DFT results

Calculations on W interstitial in a-Ti<sub>42</sub>Si<sub>8</sub>N<sub>50</sub> (relaxed from the largest voids, mean over sites) with RPBE on r2SCAN geometries (remark: the same calculation in r2SCAN missed its lab check; a learned potential made the glass; the glass settled further at some sites; single hops understate the barrier to diffusion) yield a min E<sub>m</sub> (single hop) of 1.72 eV and an E<sub>sol</sub> at the saddle point of the easiest hop, referenced to bulk W of 2.83 eV. With PBEsol on r2SCAN geometries, we obtain for an extra Ir atom in amorphous WN (relaxed from the largest voids, mean over sites) (remark: the same calculation in r2SCAN missed its lab check; a learned potential made the glass; the glass settled further at some sites; other atoms move most in some hops; single hops understate the barrier to diffusion) a min E<sub>m</sub> (single hop) of 1.53 eV and an E<sub>sol</sub> at the saddle point of the easiest hop, referenced to bulk Ir of 2.10 eV. Calculations on Zn interstitial in a-Ta<sub>36</sub>Si<sub>14</sub>N<sub>50</sub> (relaxed from the largest voids, mean over sites) with PBEsol on r2SCAN geometries (remark: the same calculation in r2SCAN missed its lab check; a learned potential made the glass; other atoms move most in some hops; the glass settled further at some sites; a lower path may be missing; single hops understate the barrier to diffusion) yield a min E<sub>m</sub> (single hop) of 1.36 eV and an E<sub>sol</sub> at the saddle point of the easiest hop, referenced to bulk Zn of 1.94 eV. Calculations on an extra Mg atom in amorphous TaC (relaxed from the largest voids, mean over sites) with RPBE on r2SCAN geometries (remark: the same calculation in r2SCAN missed its lab check; a learned potential made the glass; the glass settled further at some sites; other atoms move most in some hops; single hops understate the barrier to diffusion) yield a min E<sub>m</sub> (single hop) of 1.81 eV and an E<sub>sol</sub> at the saddle point of the easiest hop, referenced to bulk Mg of 1.32 eV. Calculations on Ti interstitial in a-Ta<sub>4</sub>N (relaxed from the largest voids, mean over sites) with RPBE on r2SCAN geometries (remark: the same calculation in r2SCAN missed its lab check; a learned potential made the glass; single hops understate the barrier to diffusion) yield a min E<sub>m</sub> (single hop) of 2.06 eV and an E<sub>sol</sub> at the saddle point of the easiest hop, referenced to bulk Ti of 1.89 eV. With RPBE on r2SCAN geometries, we obtain for Au interstitial in a-TiN (relaxed from the largest voids, mean over sites) (remark: the same calculation in r2SCAN missed its lab check; a learned potential made the glass; other atoms move most in some hops; some hops don't start from their lowest state; the glass settled further at some sites; single hops understate the barrier to diffusion) a min E<sub>m</sub> (single hop) of 2.34 eV and an E<sub>sol</sub> at the saddle point of the easiest hop, referenced to bulk Au of 3.82 eV. With PBEsol on r2SCAN geometries, we obtain for Ag interstitial in a-Ti<sub>37</sub>Al<sub>27</sub>C<sub>36</sub> (relaxed from the largest voids, mean over sites) (remark: the same calculation in r2SCAN missed its lab check; a learned potential made the glass; the glass settled further at some sites; single hops understate the barrier to diffusion) a min E<sub>m</sub> (single hop) of 0.85 eV and an E<sub>sol</sub> at the saddle point of the easiest hop, referenced to bulk Ag of 1.42 eV. Calculations on Ta interstitial in a-Ta<sub>2</sub>N (relaxed from the largest voids, mean over sites) with RPBE on r2SCAN geometries (remark: the same calculation in r2SCAN missed its lab check; a learned potential made the glass; other atoms move most in some hops; the glass settled further at some sites; some hops don't start from their lowest state; single hops understate the barrier to diffusion) yield a min E<sub>m</sub> (single hop) of 1.74 eV and an E<sub>sol</sub> at the saddle point of the easiest hop, referenced to bulk Ta of 1.96 eV. Calculations on Al interstitial in a-W<sub>36</sub>Si<sub>14</sub>N<sub>50</sub> (relaxed from the largest voids, mean over sites) with r2SCAN (remark: this method missed its lab check; a learned potential made the glass; the glass settled further at some sites; single hops understate the barrier to diffusion) yield a min E<sub>m</sub> (single hop) of 1.34 eV and an E<sub>sol</sub> at the saddle point of the easiest hop, referenced to bulk Al of 0.08 eV. With PBEsol on r2SCAN geometries, we obtain for Ag interstitial in a-Ta<sub>4</sub>N (relaxed from the largest voids, mean over sites) (remark: the same calculation in r2SCAN missed its lab check; a learned potential made the glass; other atoms move most in some hops; single hops understate the barrier to diffusion) a min E<sub>m</sub> (single hop) of 2.12 eV and an E<sub>sol</sub> at the saddle point of the easiest hop, referenced to bulk Ag of 2.97 eV. Calculations on Si interstitial in a-Ti<sub>47</sub>N<sub>33</sub>O<sub>20</sub> (relaxed from the largest voids, mean over sites) with RPBE on r2SCAN geometries (remark: the same calculation in r2SCAN missed its lab check; a learned potential made the glass; single hops understate the barrier to diffusion) yield a min E<sub>m</sub> (single hop) of 1.12 eV and an E<sub>sol</sub> at the saddle point of the easiest hop, referenced to bulk Si of 2.47 eV. Calculations on Na interstitial in a-Ti<sub>37</sub>Al<sub>27</sub>C<sub>36</sub> (relaxed from the largest voids, mean over sites) with PBEsol on r2SCAN geometries (remark: the same calculation in r2SCAN missed its lab check; a learned potential made the glass; the glass settled further at some sites; other atoms move most in some hops; single hops understate the barrier to diffusion) yield a min E<sub>m</sub> (single hop) of 1.02 eV and an E<sub>sol</sub> at the saddle point of the easiest hop, referenced to bulk Na of 2.86 eV.